First-principles data

Within optPBE-vdW, a (001) slab of monoclinic In₂Te in C2/m, #12 (t_film = 18.5 Å) is found to have a mean density of states in a window of roughly ±0.2 eV centred on EF of 0.311 states/eV per atom. Within DFT (r2SCAN), a (112̄0) slab of trigonal PdAuSnSb in P3m1, #156 (t_film = 4.2 Å) is found to have a mean density of states in a window of roughly ±0.2 eV centred on EF of 0.481 states/eV per atom.